[r2SCAN+D3(BJ)] AsS2 in C2 (remark: without LO-TO splitting): highest zone-center phonon = 496 cm⁻¹
[r2SCAN meta-GGA] Ir4Cd4AlB in C2/m, in the Ir4In4AlB lattice (remark: without LO-TO splitting): highest zone-center phonon = 639 cm⁻¹